Calculated properties

DFT-r2SCAN predicts that the (100) surface of LaRuAsO (P4/nmm) (6.1 Å film) has a surface energy of 1.49 J/m².